DFT results

Q: What does LDA on r²SCAN+rVV10 geometries give for a free-standing (0001) film of 2 cation layers cut from hexagonal (P-3m1) La2O3 (indexed with a = 3.9 Å, b = 3.9 Å, c = 6.1 Å, no adsorbates) (remark: not checked against measurements)?
A: The surface energy (mean of both faces) is 0.96 J/m2, the energy relative to the bulk hexagonal (P-3m1) phase is 804.5 meV per cation and the absolute vacuum-level difference between the two surfaces is 0.00 eV.

Task: estimate the PBE0-D3(BJ)//ωB97X-D3(BJ) result for the gas-phase dissociative electron attachment e⁻ + Ge(OEt)4 → Ge(OEt)3 + OEt⁻ (remark: not checked against measurements).
Answer: minimum energy thermochemically required for the reaction at 0 K 2.19 eV

Task: estimate the DFT (r2SCAN) result for an In atom (bonded to 5 O at 2.04 to 2.28 Å) in In2O3 (amorphous) (non-defective cell, melt-quench realization 2) (remark: such values missed their lab check, which had only other elements; a learned potential made the glass).
Answer: indium-115 quadrupolar coupling C_Q -201 MHz and asymmetry η_Q of the quadrupole coupling tensor 0.29

Q: What does B3LYP-D4/C-PCM give for the third intermediate in the aqueous cleavage of the Si-Si bond of Si(SiH3)F2-SiH3 (a cluster model of silicon) by HF2⁻ (3 further explicit waters, etchant at 1 mol/L, associative path; at this point: with the bond broken and a new group on the center)?
A: The distance between the central Si and the leaving Si is 5.186 angstrom.

Task: estimate the rev-vdW-DF2 result for the reaction Rh(cod)* + O* → Rh(cyclo[CH2CH2CHCHCH2CHCHCH])* + OH* on Rh(211) (cod: 1,5-cyclooctadiene) (remark: this method missed its lab check).
Answer: E_act vs. separately adsorbed reactants 1.10 eV

Task: estimate the DFT (r2SCAN) result for an O atom (bonded to 1 In, 1 Ga and 2 Zn; 2.81 Å from the defect) at an O vacancy holding one H (charge +1; as H on metal; the missing O was bonded to 1 In, 1 Ga and 2 Zn; nearest metals Ga at 1.9 Å, Zn at 2.0 Å, In at 2.1 Å, Zn at 2.6 Å and Ga at 3.5 Å) in a-InGaZnO4 (cooling rate 270 K/ps) (remark: not checked against measurements; a learned potential made the glass; without the cell's charged background, about 0.2 eV higher per unit of positive charge; with the core hole its sign may differ).
Answer: initial-state contribution to the O 1s binding energy shift from the average over O atoms in the defect-free film 0.14 eV and change in the atom's initial-state O 1s binding energy on introducing the defect -0.17 eV

Q: What does ωB97M-V//ωB97X-D3(BJ) give for gaseous TiCl3(NHtBu) (name: (tert-butylamido)trichlorotitanium) (remark: not checked against measurements; the ion is at best metastable)?
A: The AIE is 8.93 eV.

Task: estimate the transition-state theory on HSE06-D3(BJ)//r²SCAN+rVV10 result for the reaction C2H3O2* + H2O → AcOH + OH* at a full inhibitor layer of acetic acid (bound by AcOH + OH* → C2H3O2* + H2O; 0.7 per nm²) on methylated a-SiO2 (SiOCH model) with 2.8 Si-CH3 and 1.4 OH per nm² (1.45 nm² surface unit cell, gas-phase pressure of 10 Pa) (remark: r2SCAN+rVV10 missed its lab check on layers' densities and losses; one patch of a glass that a learned potential made; the slab may have a lower form).
Answer: Arrhenius parameter E_a for the rate constant from the adsorbed state at 250 °C 0.46 eV, log10 of the rate constant from the adsorbed state in s⁻¹ at 250 °C 5.7, log10 of the reverse rate constant in s⁻¹ at 250 °C 6.9 and log10 of the reactive sticking coefficient at 250 °C -5.7

Task: estimate the hybrid DFT (HSE06) result for wurtzite Al0.75Sc0.25N with C on 2.08% of the anion sites and O on 2.08% of the anion sites (stress-free, one quasi-random Al36Sc12CN46O cell, single domain) (remark: not checked against measurements).
Answer: piezoelectric stress constant e33 2.40 C m⁻², piezoelectric stress constant e31 -0.74 C m⁻², piezoelectric stress constant e15 -0.25 C m⁻² and piezoelectric modulus e31,f of a laterally clamped film -2.03 C m⁻²

Task: estimate the rev-vdW-DF2 with HSE06 band edges result for an Au_{Ga} center in β-gallium(III) oxide [C2/m] (4i site, CN = 6 (O), d_avg = 2.00 Å, each μ equal to that of the pure element) (remark: not checked against measurements).
Answer: defect formation energy with E_F halfway between the VBM and CBM 6.22 eV and ground-state defect charge for E_F − E_V = E_g/2 1 e

Q: What does a collision-limit estimate on ωB97M-V//PBE0-D3(BJ) give for the gas-phase reaction AlCl3(NH3) → AlCl3 + NH3 (remark: not checked against measurements)?
A: The log10 of an upper bound on the high-pressure rate constant in s⁻¹ at 200 °C is 0.2, the log10 of an upper bound on the high-pressure rate constant in s⁻¹ at 300 °C is 3.2 and the log10 of an upper bound on the high-pressure rate constant in s⁻¹ at 400 °C is 5.2.

Q: What does transition-state theory on r²SCAN+rVV10 give for the etch step CH3Cl(g) → CH3 (on 1 Ni) + Cl (on 1 Ni) (CH3Cl breaking its C-Cl bond) on bare NiO(100) (1.38 nm² cell) (remark: not checked against measurements; a structure isn't fully relaxed; its electronic state is in doubt; no Hubbard U)?
A: The log10 of the pseudo-first-order rate constant in s⁻¹ per free site, from the gas at 1 Torr and 25 °C is -14.8, the log10 of the pseudo-first-order rate constant in s⁻¹ per free site, from the gas at 1 Torr and 250 °C is -6.8, the log10 of the pseudo-first-order rate constant in s⁻¹ per free site, from the gas at 1 Torr and 600 °C is -2.2, the log10 k_ads→TS (s⁻¹) at 25 °C, adsorbed state as reactant is -13.9, the log10 k_ads→TS (s⁻¹) at 250 °C, adsorbed state as reactant is -1.9 and the log10 k_ads→TS (s⁻¹) at 600 °C, adsorbed state as reactant is 4.7.

Task: estimate the harmonic transition-state theory on optB88-vdW//rev-vdW-DF2 result for the reaction CHC* → CH* + C* on Ru(0001) precovered with 3.9 CN per nm² (lateral cell area: 1.02 nm²) (remark: the same calculation in rev-vdW-DF2 missed its lab check on clean surfaces' barriers).
Answer: 200 °C forward rate constant, log10(k/s⁻¹) 2.2, 300 °C forward rate constant, log10(k/s⁻¹) 4.1, 400 °C forward rate constant, log10(k/s⁻¹) 5.4 and log10 of the site-normalized backward rate constant in s⁻¹ at unit coverages, 300 °C 3.3

Task: estimate the CCSD(T)//ωB97X-D3(BJ) result for the gas-phase ion-pair process e⁻ + Pb(OH)4 → Pb(OH)3⁺ + OH⁻ + e⁻ (remark: not checked against measurements).
Answer: minimum energy thermochemically required for the reaction at 0 K 9.45 eV

Q: What does HSE06 ΔSCF on r²SCAN+rVV10 geometries give for a Cl atom (bonded to 3 F) of intact adsorbed ClF3 on OH-terminated amorphous Al2O3 (7.2 OH nm⁻²) (adsorption density 0.90 nm⁻²) (remark: not checked against measurements; one small patch, and a learned potential made the glass; the surface is metastable, as it has a lower form; at best metastable, as a reacted form is lower; less sure, as electrons probably drifted into a level that the hole pulls down; functionals disagree widely)?
A: The XPS chemical shift of Cl 2p3/2 vs. Cl bonded to 3 F in ClF3(g) is -2.96 eV.

Task: estimate the CCSD(T)//ωB97X-D3(BJ) result for CBrI2⁺ formation from gas-phase CFBrI2 (e⁻ + CFBrI2 → CBrI2⁺ + F + 2e⁻).
Answer: minimum energy thermochemically required for the reaction at 0 K 11.81 eV

Task: estimate the r²SCAN with a full core hole result for an O atom (neighbours In at 2.06 Å (which has 5 O), In at 2.16 Å (6 O), In at 2.19 Å (6 O), In at 2.32 Å (6 O)) in non-crystalline In-Ga oxide of metal composition In:Ga = 3:1 (defect-free, melt-quenched sample 2, broadened by 1 eV, energy scale aligned to the experimental peak of ZnO) (remark: not checked against measurements; a learned potential made the glass).
Answer: O K-edge absorption intensity at the top of peak 1 of 3 (as a cross section) 1.11 Mb, X-ray absorption cross-section σ at the 2nd of 3 O K-edge peaks 0.71 Mb and O K-edge XANES peak cross-section (peak 3 of 3) 0.61 Mb

Task: estimate the hybrid DFT (HSE06) result for an O vacancy with added H near the interface of SiO2 on 4H-SiC(11-20) (0.6 Å into the amorphous SiO2 from interface 1) (remark: one site in one model; the passivant doesn't stay bonded at the defect).
Answer: net spin moment, q = 0 1 μ_B, H–O bond length, the shortest bond of the H atom, in charge state 0 0.965 angstrom, q_IAO(H), charge state 0 0.40 e and largest atomic Hirshfeld spin population, on C, charge state 0 0.56 μ_B

Q: What does B2GP-PLYP-D3(BJ)//ωB97X-D3(BJ) give for the gas-phase DEA reaction AlH2Cl + e⁻ → AlH2 + Cl⁻ (remark: not checked against measurements)?
A: The minimum energy thermochemically required for the reaction at 0 K is 1.58 eV.

Task: estimate the harmonic transition-state theory on rev-vdW-DF2 result for the reaction Ni(tmeda)Cl* + AlH(CH3)2Cl* → NiH(tmeda)Cl* + Al(CH3)2Cl* on Al/Ni-terminated NiAl(110) (tmeda: tetramethylethylenediamine) (remark: this method missed its lab check on barriers; an earlier saddle may be higher; further bonds break past the saddle).
Answer: log₁₀(k_1/s⁻¹), forward step, per site with θ = 1 for each adsorbed reactant, T = 200 °C 13.0, log₁₀(k_1/s⁻¹), forward step, per site with θ = 1 for each adsorbed reactant, T = 300 °C 13.1, log₁₀(k_1/s⁻¹), forward step, per site with θ = 1 for each adsorbed reactant, T = 400 °C 13.1 and log10 of the site-normalized backward rate constant in s⁻¹ at unit coverages, 300 °C 6.1

Q: What does transition-state theory on rev-vdW-DF2//r²SCAN+rVV10 give for the reaction O-H* + MoO2Cl2 → O-MoO2Cl* + HCl on OH-passivated 4H-SiC(0001) (one Si–OH bond per topmost Si) (0.98 nm² surface unit cell, gas-phase pressure of 10 Pa) (remark: this method missed its lab check on sticking probabilities; a higher saddle may lie on the way; a lower path may exist; on the hexagonally stacked one of this polytype's two terraces)?
A: The Arrhenius parameter E_a for the rate constant from the adsorbed state at 250 °C is 0.61 eV, the log10 of the rate constant from the adsorbed state in s⁻¹ at 250 °C is 4.4, the log10 of the reverse rate constant in s⁻¹ at 250 °C is 2.4 and the log10 of the reactive sticking coefficient at 250 °C is -9.8.

Q: What does DFT (r2SCAN) give for the fcc Cu Σ17(410)[001] STGB with a solute O atom (one solute per 0.79 nm² of GB, occupying the Cu site that is most compressed) (remark: this method missed its lab check)?
A: The solute segregation energy, referenced to an interstitial site in bulk Cu (negative values favour segregation) is -0.74 eV.

Task: estimate the PBE0-D3(BJ)//ωB97X-D3(BJ) result for the gas-phase ion-pair formation e⁻ + AlPhCl2 → AlCl2⁻ + Ph⁺ + e⁻ (remark: not checked against measurements).
Answer: minimum energy thermochemically required for the reaction at 0 K 9.89 eV

Q: What does ωB97M-V//ωB97X-D3(BJ) give for the gas-phase dissociative ionization e⁻ + Sn(NMe2)3 → Sn(NMe2)2⁺ + NMe2 + 2 e⁻ (remark: not checked against measurements)?
A: The minimum energy thermochemically required for the reaction at 0 K is 7.90 eV.